Calculated properties

formula & case & method & remark & result \\
\hline
neutral Be atom interacting with a neutral P atom in vacuum & lowest-lying state found, measured from the free-atom dissociation limit & scalar-relativistic MP2 & not checked against measurements & interaction energy at a separation of 1.3 Å 6.070 eV; interaction energy at a separation of 1.4 Å 3.402 eV; interaction energy at a separation of 1.5 Å 1.375 eV; interaction energy at a separation of 1.6 Å 0.116 eV; interaction energy at a separation of 1.8 Å -0.781 eV \\
neutral Ca atom interacting with a neutral Rh atom in vacuum & lowest-lying state found, measured from the free-atom dissociation limit & scalar-relativistic CCSD(T) & not checked against measurements & interaction energy at a separation of 0.3 Å 6277.9 eV; interaction energy at a separation of 0.35 Å 4251.3 eV; interaction energy at a separation of 0.4 Å 2959.5 eV; interaction energy at a separation of 0.45 Å 2131.3 eV; interaction energy at a separation of 0.5 Å 1573.5 eV; interaction energy at a separation of 0.6 Å 907.2 eV \\
an isolated pair of neutral Sc and Ni atoms & lowest electronic state found, relative to the separate atoms & scalar-relativistic LDA & not checked against measurements & interaction energy at a separation of 1.8 Å -4.557 eV \\
neutral Cu atom interacting with a neutral Ge atom in vacuum & lowest-lying state found, measured from the free-atom dissociation limit & scalar-relativistic r²SCAN & not checked against measurements & interaction energy at a separation of 1.2 Å 34.44 eV; interaction energy at a separation of 1.3 Å 20.61 eV; interaction energy at a separation of 1.4 Å 12.06 eV; interaction energy at a separation of 1.5 Å 6.587 eV; interaction energy at a separation of 1.6 Å 2.978 eV; interaction energy at a separation of 1.8 Å -0.763 eV \\